First-principles data

r2SCAN predicts that Ti on the Hf site complexed with a missing O atom in baddeleyite-type hafnium oxide (O site in a shell of 3 Hf, mean radius 2.08 Å, charge states 0 and -1 with net moments of 2 μB and 1 μB respectively, the -1 state being metastable) (remark: the spin is unsure; the host also self-traps holes; such energies were too low in their lab check) has a photon energy of vertical emission on hole capture at charge -1, if radiative of 2.79 eV and an E_opt (vertical), hole photoionization to the valence band from charge 0 of 4.55 eV. HISS gives interstitial O in HfZrO4 (Pc) (net spin 1 μB at charge -1 and 0 μB at charge -2) (remark: one charge is never the lowest (negative U); such values missed their lab check) a vertical emission energy for radiative capture of an electron by the defect in charge state -1 of 2.24 eV and a vertical photoionization energy for electron emission from charge state -2 of 5.94 eV. r2SCAN predicts that Au on the Ga site in monoclinic gallium oxide (Ga site, CN = 6 (O), d_avg = 2.00 Å, M = 1 μB (q = +1), 0 μB (q = 0)) (remark: such energies were too low in their lab check) has a vertical emission energy for radiative capture of an electron by the defect in charge state +1 of 0.54 eV and a vertical photoionization energy for electron emission from charge state 0 of 2.62 eV. r2SCAN gives Si on the C site complexed with F at an interstitial site in 4H-silicon carbide (h configuration on the C sublattice, M(q = 0) = 1 μ_B, M(q = -1) = 0 μ_B) (remark: one charge is never the lowest (negative U); such energies were too low in their lab check) a vertical emission energy for radiative capture of an electron by the defect in charge state 0 of 1.08 eV, a vertical photoionization energy for electron emission from charge state -1 of 2.19 eV, a photon energy of vertical emission on hole capture at charge -1, if radiative of 0.41 eV and an E_opt (vertical), hole photoionization to the valence band from charge 0 of 1.52 eV. HSE06 predicts that a substitutional O atom in c-silicon (M_tot = 0 μ_B at q = 0, M_tot = 1 μ_B at q = -1) (remark: it has rearranged away from the named sites; such energies were too low in their lab check) has a vertical emission energy for radiative capture of an electron by the defect in charge state 0 of 0.08 eV, a vertical photoionization energy for electron emission from charge state -1 of 0.41 eV, a photon energy of vertical emission on hole capture at charge -1, if radiative of 0.73 eV and an E_opt (vertical), hole photoionization to the valence band from charge 0 of 1.06 eV. DD-r2SCAN predicts that Se on O's site in monoclinic ZrO2 (P21/c) (on the O site with 3 Zr neighbours at a mean 2.09 Å, net spin 0 μB at charge +4 and 1 μB at charge +3, in a metastable form at charge +4) (remark: it has rearranged away from the named sites; one charge is never the lowest (negative U); such values missed their lab check) has a vertical emission energy for radiative capture of an electron by the defect in charge state +4 of 1.95 eV and a vertical photoionization energy for electron emission from charge state +3 of 5.74 eV. HSE06 predicts that a substitutional Cd atom in cubic diamond (carbon) (M_tot = 3 μ_B at q = +1, M_tot = 2 μ_B at q = 0) (remark: such energies were too low in their lab check) has a vertical emission energy for radiative capture of an electron by the defect in charge state +1 of 3.57 eV, a vertical photoionization energy for electron emission from charge state 0 of 3.83 eV, a photon energy of vertical emission on hole capture at charge 0, if radiative of 1.47 eV and an E_opt (vertical), hole photoionization to the valence band from charge +1 of 1.73 eV. HISS gives Ge on the Ga site complexed with Mn on the Ga site in wurtzite gallium nitride (M_tot = 4 μ_B at q = +1, M_tot = 5 μ_B at q = 0) (remark: such values missed their lab check) a vertical emission energy for radiative capture of an electron by the defect in charge state +1 of 1.98 eV, a vertical photoionization energy for electron emission from charge state 0 of 3.49 eV, a photon energy of vertical emission on hole capture at charge 0, if radiative of 0.57 eV and an E_opt (vertical), hole photoionization to the valence band from charge +1 of 2.08 eV.